First-principles data

We ran r2SCAN+rVV10 on MoF6 adsorbed on methylated amorphous SiO2 with 2.8 Si-CH3/nm² and 1.4 OH/nm² (model of SiOCH) (1.45 nm² cell) (remark: one patch of a glass that a learned potential made; the slab may have a lower form) and found that its shortest distance from the molecule's F to the surface's H is 2.24 Å and its net Bader charge of the adsorbed molecule is -0.05 e.